First-principles data

[r2SCAN-D4//ωB97X-D3(BJ)] gas-phase dissociative ionization e⁻ + MoMeCl5 → MoMeCl4 + Cl⁺ + 2 e⁻ (remark: not checked against measurements): thermochemical reaction threshold ΔE(0 K) = 14.59 eV
[ωB97M-V//ωB97X-D3(BJ)] gas-phase dissociative ionization e⁻ + ZnMe2(PMe3) → ZnMe2 + PMe3⁺ + 2 e⁻ (remark: not checked against measurements): thermochemical reaction threshold ΔE(0 K) = 8.05 eV
[ωB97M-V//ωB97X-D3(BJ)] gas-phase dissociative electron attachment e⁻ + IrCp(PF3) → Ir(PF3) + Cp⁻ (remark: not checked against measurements; a ground state's spin is unsure): thermochemical reaction threshold ΔE(0 K) = 1.46 eV
[PBE0-D3(BJ)//ωB97X-D3(BJ)] gas-phase dissociative ionization e⁻ + TiCl(NMe2)2 → Ti(NMe2)2⁺ + Cl + 2 e⁻ (remark: not checked against measurements): thermochemical reaction threshold ΔE(0 K) = 10.78 eV
[PBE0-D3(BJ)//ωB97X-D3(BJ)] the gas-phase dissociative ionization e⁻ + HfF4(CO) → HfF4⁺ + CO + 2 e⁻ (remark: not checked against measurements): thermochemical reaction threshold ΔE(0 K) = 14.17 eV
[ωB97M-V//ωB97X-D3(BJ)] gas-phase ion-pair formation e⁻ + Fe(dmbd) → Fe⁻ + dmbd⁺ + e⁻, dmbd: 2,3-dimethylbutadiene (remark: not checked against measurements): thermochemical reaction threshold ΔE(0 K) = 8.93 eV
[ωB97M-V//ωB97X-D3(BJ)] gas-phase dissociative ionization e⁻ + GeMe3(tBu) → GeMe2(tBu)⁺ + CH3 + 2 e⁻ (remark: not checked against measurements): thermochemical reaction threshold ΔE(0 K) = 9.53 eV
[ωB97M-V//ωB97X-D3(BJ)] the gas-phase dissociative electron attachment e⁻ + Hf(NEt2)4 → Hf(NEt2)3 + NEt2⁻ (remark: not checked against measurements): thermochemical reaction threshold ΔE(0 K) = 3.52 eV
[ωB97M-V//ωB97X-D3(BJ)] the gas-phase dissociative electron attachment e⁻ + TaH2F → TaH2⁻ + F (remark: not checked against measurements; a ground state's spin is unsure): thermochemical reaction threshold ΔE(0 K) = 5.98 eV
[CCSD(T)//ωB97X-D3(BJ)] gas-phase dissociative ionization e⁻ + MoO2(NMe2) → MoO(NMe2)⁺ + O + 2 e⁻ (remark: not checked against measurements; some of this molecule's thresholds have a large triples correction): thermochemical reaction threshold ΔE(0 K) = 13.99 eV
[B2GP-PLYP-D3(BJ)//ωB97X-D3(BJ)] gas-phase dissociative electron attachment e⁻ + Ru(allyl)I(CO)2 → Ru(allyl)(CO)2 + I⁻ (remark: not checked against measurements): thermochemical reaction threshold ΔE(0 K) = -0.62 eV
[r2SCAN-D4//ωB97X-D3(BJ)] the gas-phase dissociative ionization e⁻ + PbF3 → PbF2 + F⁺ + 2 e⁻ (remark: not checked against measurements): thermochemical reaction threshold ΔE(0 K) = 19.24 eV
[ωB97M-V//ωB97X-D3(BJ)] gas-phase dissociative ionization e⁻ + AlCl2(OEt) → AlCl2⁺ + OEt + 2 e⁻ (remark: not checked against measurements; a structure keeps a stray imaginary mode): thermochemical reaction threshold ΔE(0 K) = 12.57 eV
[PBE0-D3(BJ)//ωB97X-D3(BJ)] gas-phase ion-pair formation e⁻ + HiPr-fmd → CH3CHNHCHNCH(CH3)2⁺ + CH3⁻ + e⁻, parent molecule: N,N'-diisopropylformamidine (remark: not checked against measurements): thermochemical reaction threshold ΔE(0 K) = 9.21 eV
[r2SCAN-D4//ωB97X-D3(BJ)] the gas-phase dissociative electron attachment e⁻ + tBuCHO → (CH3)3CCO⁻ + H, parent molecule: 2,2-dimethylpropanal (remark: not checked against measurements): thermochemical reaction threshold ΔE(0 K) = 3.27 eV
[PBE0-D3(BJ)//ωB97X-D3(BJ)] gas-phase dissociative ionization e⁻ + Te(OH)(OMe) → Te(OH)⁺ + OCH3 + 2 e⁻ (remark: not checked against measurements): thermochemical reaction threshold ΔE(0 K) = 10.78 eV
[PBE0-D3(BJ)//ωB97X-D3(BJ)] gas-phase ion-pair formation e⁻ + RhCp(C2Me2)(CO) → Rh(C2Me2)(CO)⁺ + Cp⁻ + e⁻, C2Me2: 2-butyne (remark: not checked against measurements): thermochemical reaction threshold ΔE(0 K) = 8.38 eV
[PBE0-D3(BJ)//ωB97X-D3(BJ)] reaction GeF(NH₂)₂(g) + e⁻ → Ge(NH₂)₂(g) + F⁻(g) (remark: not checked against measurements): thermochemical reaction threshold ΔE(0 K) = 0.05 eV
[B2GP-PLYP-D3(BJ)//ωB97X-D3(BJ)] polar dissociation of an isolated Mo(OH)₄ molecule to Mo(OH)₃⁺ and OH⁻ by electron impact (remark: not checked against measurements; a ground state's spin is unsure): thermochemical reaction threshold ΔE(0 K) = 9.30 eV
[r2SCAN-D4//ωB97X-D3(BJ)] the gas-phase ion-pair formation e⁻ + LaCl2(NCO) → LaCl(NCO)⁺ + Cl⁻ + e⁻ (remark: not checked against measurements): thermochemical reaction threshold ΔE(0 K) = 7.49 eV
[r2SCAN-D4//ωB97X-D3(BJ)] gas-phase dissociative ionization e⁻ + ZnMe(NiPr2) → ZnMe⁺ + NiPr2 + 2 e⁻ (remark: not checked against measurements): thermochemical reaction threshold ΔE(0 K) = 10.36 eV
[ωB97M-V//ωB97X-D3(BJ)] H⁻ formation via the gas-phase ion-pair process HfH + e → H⁻ + Hf⁺ + e (remark: not checked against measurements; includes a large, rough spin-orbit shift; spin-contaminated; an atom's spin-orbit lowering may be too small): thermochemical reaction threshold ΔE(0 K) = 8.45 eV
[r2SCAN-D4//ωB97X-D3(BJ)] gas-phase SiCl₂⁺ production via e⁻ + SiCl₂(OH) → SiCl₂⁺ + OH + 2e⁻ (remark: not checked against measurements): thermochemical reaction threshold ΔE(0 K) = 13.07 eV
[CCSD(T)//ωB97X-D3(BJ)] the gas-phase dissociative electron attachment e⁻ + NbOBr2 → NbOBr + Br⁻ (remark: not checked against measurements; some of this molecule's thresholds have a large triples correction): thermochemical reaction threshold ΔE(0 K) = 0.97 eV
[PBE0-D3(BJ)//ωB97X-D3(BJ)] gas-phase dissociative electron attachment e⁻ + GaMe2(GeH3) → GaMe2⁻ + GeH3 (remark: not checked against measurements): thermochemical reaction threshold ΔE(0 K) = 1.96 eV
[ωB97M-V//ωB97X-D3(BJ)] Br-loss channel forming IrOBr⁻ in DEA to gaseous IrOBr₂ (remark: not checked against measurements; includes a large, rough spin-orbit shift; a ground state's spin is unsure): thermochemical reaction threshold ΔE(0 K) = -0.22 eV
[PBE0-D3(BJ)//ωB97X-D3(BJ)] the gas-phase dissociative electron attachment e⁻ + GaMe(SH) → Ga(SH) + CH3⁻ (remark: not checked against measurements): thermochemical reaction threshold ΔE(0 K) = 1.27 eV
[CCSD(T)//ωB97X-D3(BJ)] loss of neutral OH on electron ionization of gas-phase Mo(OH) to leave Mo⁺ and 2 free electrons (remark: not checked against measurements): thermochemical reaction threshold ΔE(0 K) = 10.66 eV
[PBE0-D3(BJ)//ωB97X-D3(BJ)] the gas-phase dissociative ionization e⁻ + MnCl(CO)5 → Mn(CO)5 + Cl⁺ + 2 e⁻ (remark: not checked against measurements; the double hybrid and the other functionals disagree): thermochemical reaction threshold ΔE(0 K) = 16.03 eV
[B2GP-PLYP-D3(BJ)//ωB97X-D3(BJ)] the gas-phase dissociative ionization e⁻ + PtF4 → PtF3 + F⁺ + 2 e⁻ (remark: not checked against measurements): thermochemical reaction threshold ΔE(0 K) = 20.35 eV
[ωB97M-V//ωB97X-D3(BJ)] reaction WH₂F₂(g) + e⁻ → WH₂F(g) + F⁻(g) (remark: not checked against measurements; a ground state's spin is unsure): thermochemical reaction threshold ΔE(0 K) = 2.50 eV
[CCSD(T)//ωB97X-D3(BJ)] the gas-phase dissociative ionization e⁻ + SnF3(OH) → SnF2(OH)⁺ + F + 2 e⁻ (remark: not checked against measurements): thermochemical reaction threshold ΔE(0 K) = 14.09 eV